{"compound": "La3Y2LuO9", "space_group": "P3m1", "system": "under biaxial strain of -2.25% in the (10-10) plane", "method": "HSE06+BSE", "n(589 nm) with excitonic effects": 2.163}
{"compound": "mercurous iodide", "space_group": "I4/mmm", "system": "under biaxial strain of -3% in the (001) plane", "method": "G0W0+BSE", "n(589 nm) with excitonic effects": 3.382}
{"compound": "CaZn2O3", "space_group": "Immm", "method": "HSE06+BSE", "n(589 nm) with excitonic effects": 2.115}
{"compound": "Na4Li4HfSnO8", "space_group": "P-1", "method": "HSE06+BSE", "n(589 nm) with excitonic effects": 1.912}
{"compound": "Ge2N2O", "space_group": "Cmc21", "system": "+3.38% [100]/[010] shear strain", "method": "HSE06+BSE", "n(589 nm) with excitonic effects": 2.087, "observed": "Ge2N2O (phase not stated): refractive index 1.8 (film, GeO2 layer nitrided by long ammonia anneal)"}
{"compound": "BaAl2HfO6", "space_group": "R32", "method": "G0W0+BSE", "n(589 nm) with excitonic effects": 2.082}
{"compound": "CaBeNH", "space_group": "P3m1", "method": "HSE06+BSE", "n(589 nm) with excitonic effects": 2.590}
{"compound": "MgCu2SiS4", "space_group": "Pmn21", "system": "+1.5% biaxial strain in the (100) plane", "method": "HSE06+BSE", "n(589 nm) with excitonic effects": 2.606}
{"compound": "ordered In0.75Ga0.25PO4", "space_group": "C2", "method": "HSE06+BSE", "n(589 nm) with excitonic effects": 1.933}
{"compound": "C4H10N4O2", "space_group": "P-1", "system": "at 2 GPa", "method": "HSE06+BSE", "n(589 nm) with excitonic effects": 1.740}
{"compound": "ZnBr2", "space_group": "I-42d", "method": "G0W0+BSE", "n(589 nm) with excitonic effects": 1.941, "observed": "ZnBr2 (I41/acd): refractive index 1.818 (at 589 nm)"}
{"compound": "calcium orthogermanate", "space_group": "Ama2", "system": "keeping the Sr2GeO4 lattice", "method": "HSE06+BSE", "n(589 nm) with excitonic effects": 1.911}
{"compound": "ilmenite-type magnesium metagermanate", "system": "ε = -1.5% along [1-100], all other strain components zero", "method": "HSE06+BSE", "n(589 nm) with excitonic effects": 1.890, "observed": "unstrained MgGeO3 (phase not stated): refractive index 1.741 (at 589 nm, least principal value)"}
{"compound": "BaMg2GaO4F", "space_group": "I4/mcm", "method": "HSE06+BSE", "n(589 nm) with excitonic effects": 1.927}
{"compound": "high-temperature hexagonal barium aluminate", "system": "(0001) in-plane biaxial strain of +2.4%, no out-of-plane cell relaxation", "method": "HSE06+BSE", "n(589 nm) with excitonic effects": 1.784, "observed": "unstrained BaAl2O4 (P63): refractive index 1.683 (at 589 nm)"}
{"compound": "CsAlS2", "space_group": "C2/c", "method": "G0W0+BSE", "n(589 nm) with excitonic effects": 1.909}
{"compound": "rhombohedral LaAlO3", "space_group": "R-3c", "method": "HSE06+BSE", "n(589 nm) with excitonic effects": 2.071, "observed": "refractive index 2 (single crystal, at 611 nm)"}
{"compound": "strontium zirconate", "space_group": "Pnma", "system": "[100] axis strained uniaxially by +2.4%", "method": "HSE06+BSE", "n(589 nm) with excitonic effects": 2.161}
{"compound": "MgSiS3", "space_group": "C2/c", "method": "HSE06+BSE", "n(589 nm) with excitonic effects": 2.495}
{"compound": "orthorhombic calcium zirconate", "system": "under an applied pressure of 12 GPa", "method": "G0W0+BSE", "n(589 nm) with excitonic effects": 2.088, "observed": "CaZrO3 (orthorhombic perovskite, Pnma) at ambient pressure: refractive index 2.06 (at 589 nm, greatest principal value)"}
{"compound": "MgZnS2", "space_group": "P-4m2", "method": "G0W0+BSE", "n(589 nm) with excitonic effects": 2.261}
{"compound": "polar orthorhombic zirconia", "system": "under biaxial strain of +3% in the (010) plane", "method": "HSE06+BSE", "n(589 nm) with excitonic effects": 2.330, "observed": "unstrained ZrO2 (phase not stated): refractive index 2.19 (average index)"}
{"compound": "Pb2ScBiO6", "space_group": "R-3", "method": "HSE06+BSE", "n(589 nm) with excitonic effects": 2.643}
{"compound": "sodium hydrogen selenide", "space_group": "P21/m", "method": "HSE06+BSE", "n(589 nm) with excitonic effects": 2.291}